Calculated properties

the transition state of the gas-phase insertion SiH2I2 + SiCl2 → SiHCl2SiHI2 (singlet path) was studied in ωB97X-D3(BJ), where its magnitude of the imaginary vibrational frequency equals 276 cm⁻¹ and its net charge of the first reactant fragment from Hirshfeld population analysis equals -0.01 e.
the transition state of the gas-phase protolysis Co(acac)2 + HCOOH → Co(HCOO)(acac) + Hacac (quartet path; Hacac: acetylacetone (enol), acac: acetylacetonate) was studied in ωB97X-D3(BJ), where its magnitude of the imaginary vibrational frequency equals 30 cm⁻¹, its net charge of the first reactant fragment from Hirshfeld population analysis equals 0.19 e and its net spin population on the first reactant fragment equals 2.92.